First-principles data

* Si-Si cleavage by OH⁻(aq) in SiGe modeled as the SiH(GeH<sub>3</sub>)(SiH<sub>3</sub>)-SiH<sub>3</sub> cluster, 1 M etchant, 3 more waters treated explicitly, associative channel: LC-ωPBE-D3(BJ)/SMD//B3LYP-D4 (remark: this method missed its lab check) Gibbs energy barrier at 25 °C (largest rise from the reactants or any minimum reached first) 81.0 kJ/mol, log10 of the Eyring rate per bond in s⁻¹ (25 °C, 1 mol/L of etchant) -1.4
* single gas-phase pair of neutral Ga and Br atoms, lowest state found, impact parameter b = 0, vs. E<sub>cm</sub>: scalar-relativistic PBE0 (remark: not checked against measurements) distance of closest approach (at 1 eV) 1.718 Å, distance of closest approach (at 3 eV) 1.653 Å, distance of closest approach (at 10 eV) 1.505 Å, distance of closest approach (at 30 eV) 1.299 Å, distance of closest approach (at 100 eV) 1.033 Å, distance of closest approach (at 300 eV) 0.809 Å
* gallium arsenide (F-43m, No. 216), Na interstitial at the (111) CTB, rotation twin, q = +1: PBEsol on rescaled r²SCAN geometries (VASP) (remark: not checked against measurements; uncertain by about 0.005 eV from the potential step across the fault) segregation energy (on the lowest site in the fault, negative if bound, from the side of the polar fault on which the guest's energy is lower) -0.418 eV
* interstitial H in a stack of monoclinic HfO2(010) between W(110) electrodes with 5.6 more O per nm², at a depth of 3.3 Å into the electrode from interface 1, 9.4×10¹³ cm⁻²: r²SCAN (remark: one site in one model; not checked against measurements) formation energy at the electrode's Fermi level (against H2 molecules) 0.80 eV
* low-cristobalite SiO<sub>2</sub>(101) with 4.9 single silanol groups per square nanometre, reaction O-WCl4* + SiH4 → O-WHCl3* + SiH3Cl (ligand swap with a co-reactant; following O-H* + WCl5 → O-WCl4* + HCl; the grafted W is bonded to one O and one OH of the surface), cell cross-section 1.63 nm² parallel to the surface: transition-state theory on HSE06-D3(BJ)//r²SCAN+rVV10 (remark: not checked against measurements) log10 of the rate of crossing the barrier in s⁻¹ (from the gas at 1 Torr, per free site, 100 °C) -2.5, log10 of the rate of crossing the barrier in s⁻¹ (from the gas at 1 Torr, per free site, 200 °C) -1.3, log10 of the rate of crossing the barrier in s⁻¹ (from the gas at 1 Torr, per free site, 300 °C) -0.4, log10 of the rate of crossing the barrier in s⁻¹ (from the gas at 1 Torr, per free site, 400 °C) 0.2, log10 of the rate constant of crossing the barrier in s⁻¹ (from the adsorbed state, 100 °C) 2.2, log10 of the rate constant of crossing the barrier in s⁻¹ (from the adsorbed state, 200 °C) 4.3
* GaN capped with Si<sub>3</sub>N<sub>4</sub> on its polar surfaces, N atom (bonded to 2 Si at 1.74 to 1.76 Å and 1 Ga at 1.90 Å; 3.0 Å from the defect's centre; 1.1 Å into the amorphous Si3N4 from the interface at the Ga face (0001) of GaN) at an N vacancy (charge +1; 1.4 Å into the GaN from the interface at the Ga face (0001) of GaN) in a stack: HSE06 (remark: one small model of the interface) intrinsic-atomic-orbital (IAO) charge of N (ground state) -1.04 e
* InCl(AsH<sub>3</sub>)⁺ formation from gas-phase InCl<sub>2</sub>(AsH<sub>3</sub>) (e⁻ + InCl<sub>2</sub>(AsH<sub>3</sub>) → InCl(AsH<sub>3</sub>)⁺ + Cl + 2e⁻): PBE0-D3(BJ)//ωB97X-D3(BJ) (remark: not checked against measurements) thermochemical threshold energy at 0 K 10.36 eV
* the reaction SiI3N(C(CH3)(NCH(CH3)2))(CH(CH3)2)* → iPr-amd* + SiI3* on Ni-terminated δ-Ni2Si(100) (axes b < a < c), iPr-amd: N,N'-diisopropylacetamidinate: optB88-vdW//rev-vdW-DF2 (remark: the same calculation in rev-vdW-DF2 missed its lab check; a lower, chelated state may have been missed; the path may rise further; only an estimate, as no saddle converged; further bonds break past the saddle) activation barrier from the adsorbed reactant 0.06 eV
* bare Pd(111), surface Pd atom (bonded to 9 Pd; level with the surface's top heavy atom; one of 16 alike): r²SCAN ΔSCF on r²SCAN+rVV10 geometries core-level Pd 3d5/2 binding energy (from the Fermi level, calibrated to one measured line) 334.83 eV, core-level Pd 3d5/2 binding-energy shift (relative to the substrate's own line) -0.26 eV, initial-state part of the Pd 3d5/2 shift (relative to the substrate's own line) -0.41 eV, final-state (screening) part of the Pd 3d5/2 shift (relative to the substrate's own line) 0.15 eV
* Rh (Fm-3m), free-standing 2.2 nm thick (111) film, 10 atomic layers, 300 K, current along [1-21]: PBEsol on rescaled r²SCAN geometries (remark: not checked against measurements; functionals differ widely on its moments) ballistic conductance per width (Fermi level shifted by -0.2 eV) 53.5 G₀/nm, ballistic conductance per width (Fermi level shifted by -0.1 eV) 52.9 G₀/nm, ballistic conductance per width (Fermi level shifted by +0.1 eV) 50.2 G₀/nm, ballistic conductance per width (Fermi level shifted by +0.2 eV) 50.7 G₀/nm
* amorphous In-Ga-Zn oxide (In:Ga:Zn = 2:1:1), O atom (bonded to 1 In, 1 Ga and 1 Zn at 1.83 to 2.09 Å), defect-free, quenched sample 1: r²SCAN with semicore states (remark: such values missed their lab check; a learned potential made the glass) quadrupole coupling C_Q of ¹⁷O 5.19 MHz
* InP (110) surface, bare before adsorption, with 5.4 × 10¹⁴ Cl atoms/cm² adsorbed, removal of one surface atom as InCl(g), simulation cell with a 1.47 nm² cross-section parallel to the surface: HSE06//r²SCAN+rVV10 (remark: not checked against measurements; a rebuilt layer, which a real surface needn't reach; an upper bound) removal energy (at the easiest site found, with any ligands taken from the surface) 2.30 eV